Calculated properties

Compound  Symmetry  Theory  Average distance from the In site to its 5 nearest neighbors [Å]
In2Sb2SeTe5  Cm, no. 8  PBE+D3(BJ)  3.024
InAl3O6  Pm  PBE  2.098